| Crystal | Space group | Theory | Result |
|---|---|---|---|
| C<sub>5</sub>H<sub>9</sub>N<sub>3</sub>O<sub>2</sub> | P2<sub>1</sub>/c, monoclinic | r2SCAN+rVV10 | electron occupation of the 2p subshell per nitrogen atom 3.1; occupied N 2p band center relative to the valence band maximum -5.30 eV |
| CsTlCoI4 | P21/m | r2SCAN+U+rVV10 | electron occupation of the 5p subshell per cesium atom 6.0; occupied Cs 5p band center relative to the valence band maximum -7.25 eV; electron occupation of the 6s subshell per thallium atom 2.0; occupied Tl 6s band center relative to the valence band maximum -3.94 eV; electron occupation of the 6p subshell per thallium atom 0.9; electron occupation of the 3d subshell per cobalt atom 7.4 |